compound	symmetry	functional	static dielectric constant
SrAg2TiS4	I222	r2SCAN	16.9